Computed values

Calculations on MgZnSeS (P1) with r2SCAN meta-GGA yield an average volume per atom of 22.2 Å3/atom.

With DFT (PBEsol), we obtain for PbSi3C6 (Cm, no. 8) (at 10 GPa) (remark: without LO-TO splitting) a top zone-centre optical mode of 1142 cm^-1.

Calculations on Cu5Pd (R32, no. 155) with r2SCAN meta-GGA yield a volumetric mass density of 9.675 g cm⁻³, a mean NN distance of 2.556 angstrom, a lattice parameter along the a axis of 4.456 angstrom, a cell length c of 12.70 angstrom and an average Cu-site bond length (12 nearest neighbors) of 2.579 angstrom.

Calculations on Cu4BP (P4/mmm, no. 123) with DFT (PBEsol) yield a basal-plane ρλ of 6.555 10⁻¹⁶ Ω m², a product of resistivity and electron mean free path along the c direction of 7.782 10⁻¹⁶ Ω m², a ν_VRH of 0.324, a longitudinal sound velocity vl (polycrystalline) of 5.904 km s⁻¹, a transverse wave speed cT in a polycrystalline solid of 3.014 km s⁻¹ and a Debye temperature (elastic) of 442.7 K.

With PET-OMat-S (machine-learned potential), we obtain for Ir2FeNi (I-4m2, no. 119) (remark: without LO-TO splitting) a top zone-centre optical mode of 224 cm^-1.

Calculations on SrAcGaO4 (I4mm, no. 107) with r²SCAN+D4 yield a one-third of the trace of the high-frequency dielectric tensor of 4.087, a n_avg (long-wavelength limit, mean over directions) of 2.022 and a refractive index difference ne − no of 0.010.

With r2SCAN meta-GGA, we obtain for Zr2TiAu (P4/mmm, no. 123) (+0.8% biaxial strain parallel to (100)) a calculated band gap Eg of 0.00 eV.

Calculations on HfVB4 (Pmma) (2 + 2 superlattice) with r2SCAN meta-GGA yield a mean nearest-neighbour (NN) distance of hafnium for a coordination number of 12 of 2.439 angstrom.